DFT results

* Au3La3Sb4 [#220], P(Sb), substituted fraction x = 1/16: r2SCAN+D4+SOC (remark: doubtful: it includes the strain energy of another functional's geometry) substitution energy 0.5 eV